First-principles data

Calculations on GeAs₂S₂Te₂ (No. 25) with GGA-PBEsol yield an electronic DOS in a window of about ±0.4 eV centered on the Fermi energy of 0.311 states/eV per atom.